We ran r2SCAN+rVV10 on the etch step PF3(g) → F (on 3 Sr and 1 Ti) + PF2 (on 1 O and 2 Sr) (PF3 breaking its P-F bond) on adsorbate-free, SrO-terminated (001) slab of tetragonal SrTiO3 (1.21 nm² cell) (remark: the saddle covers only a later part of the step; the saddle may be that of another motion) and found that its F-P separation at the saddle point (bond broken in the reaction) is 2.66 Å and its minimum possible magnitude of the TS imaginary frequency is 46 cm^-1. We ran r2SCAN+rVV10 on the etch step PF3(g) → F (on 2 Hf) + PF2 (on 1 Hf and 1 O) (PF3 breaking its P-F bond) on m-HfO2(001), clean surface (1.06 nm² cell) (remark: the surface is metastable, as it has a lower form) and found that its F-P separation at the saddle point (bond broken in the reaction) is 1.86 Å and its minimum possible magnitude of the TS imaginary frequency is 71 cm^-1.